According to r²SCAN, Mg2Ru2Sn (P4/mbm, tetragonal) has an unscreened plasma energy of the conduction electrons of 3.00 eV, a lowest of the three principal unscreened plasma energies of 2.37 eV, a position of the lowest plasmon resonance of 15.10 eV, a solar absorptance at zero transmittance of 49 %, a visible light transmittance of a 10 nm film of 22 % and an energy width ΔE of the hyperbolic window of 0.00 eV. At the r²SCAN level, CrPt6Al (P4/mmm, tetragonal) shows an unscreened plasma energy of the conduction electrons of 4.70 eV, a lowest of the three principal unscreened plasma energies of 4.42 eV, a position of the lowest plasmon resonance of 22.03 eV, a LSPR quality factor −ε′/ε″ (λ = 633 nm) of 0.02, a solar absorptance at zero transmittance of 36 % and a visible light transmittance of a 10 nm film of 16 %. At the r²SCAN level, Sc3TaN4 (Cmmm, orthorhombic) shows an unscreened plasma energy of the conduction electrons of 5.71 eV, a lowest of the three principal unscreened plasma energies of 5.29 eV, a position of the lowest plasmon resonance of 2.38 eV, a spectral width of the transmission window above the plasmon of 0.34 eV, a LSPR quality factor −ε′/ε″ (λ = 633 nm) of 2.3 and a solar absorptance at zero transmittance of 36 %. According to r²SCAN, Ca4In3Ga (P4/mmm, tetragonal) has an unscreened plasma energy of the conduction electrons of 5.98 eV, a lowest of the three principal unscreened plasma energies of 5.68 eV, a position of the lowest plasmon resonance of 10.89 eV, a LSPR quality factor −ε′/ε″ (λ = 633 nm) of 1.0, a solar absorptance at zero transmittance of 32 % and a visible light transmittance of a 10 nm film of 41 %. At the r²SCAN level, YZrB4 (P6/mmm, hexagonal) shows an unscreened plasma energy of the conduction electrons of 5.24 eV, a lowest of the three principal unscreened plasma energies of 4.82 eV, a position of the lowest plasmon resonance of 19.50 eV, a solar absorptance at zero transmittance of 51 %, a visible light transmittance of a 10 nm film of 30 % and an energy width ΔE of the hyperbolic window of 0.00 eV. According to r²SCAN, SrYIn4O8 (R3m, rhombohedral) has an unscreened plasma energy of the conduction electrons of 2.36 eV, a lowest of the three principal unscreened plasma energies of 2.15 eV, a position of the lowest plasmon resonance of 1.19 eV, an interband absorption onset energy of 1.40 eV, a spectral width of the transmission window above the plasmon of 0.21 eV and a solar absorptance at zero transmittance of 80 %. According to r²SCAN, Ba2YB18 (P4/mmm, tetragonal) has an unscreened plasma energy of the conduction electrons of 3.10 eV, a lowest of the three principal unscreened plasma energies of 1.95 eV, a position of the lowest plasmon resonance of 1.26 eV, a spectral width of the transmission window above the plasmon of 0.90 eV, a solar absorptance at zero transmittance of 65 % and a visible light transmittance of a 10 nm film of 73 %. At the r2SCAN+rVV10 level, H2ICl2 (C2/c, monoclinic) shows an unscreened plasma energy of the conduction electrons of 2.21 eV, a lowest of the three principal unscreened plasma energies of 0.02 eV, a position of the lowest plasmon resonance of 1.94 eV, a spectral width of the transmission window above the plasmon of 0.49 eV, a solar absorptance at zero transmittance of 77 % and a visible light transmittance of a 10 nm film of 97 %.